First-principles data

a free-standing (001) film of 8 cation layers cut from tetragonal (P42/nmc) Hf0.5Zr0.5O2, indexed on a 3.6 × 3.6 × 5.2 Å cell, Hf and Zr in alternate planes, with 2 H2O taken up on each face per 26 Å² cell by one-shot HSE06 on r2SCAN+rVV10 orbitals and geometries (remark: not checked against measurements; it may have no barrier to the lower form; sensitive to the arrangement of H; only metastable) → ionisation energy minus that of the adsorbate-free film (taken from the bulk valence band edge, mean of both sides) -2.44 eV
free-standing (011) slab of polar orthorhombic (Pca21) ZrO₂ with 8 cation layers, 1×2 slab, polar c axis, 1 added F⁻ at the positive face and as many F on O sites at the negative face per 76 Å² cell by r2SCAN+rVV10 (remark: not checked against measurements; the bare film is only metastable; it may have no barrier to the lower form; only metastable) → ionisation energy minus that of the adsorbate-free film (taken from the bulk valence band edge, mean of both sides) 1.12 eV